First-principles data

* amorphous InGaZnO4 (cooled at 270 K/ps), O atom (bonded to 2 In, 1 Ga and 1 Zn at 2.00 to 2.16 Å), defect-free, quenched sample 8: DFT-r2SCAN (remark: such values missed their lab check; a learned potential made the glass) ¹⁷O QCC (C_Q) 2.42 MHz, electric field gradient asymmetry parameter 0.08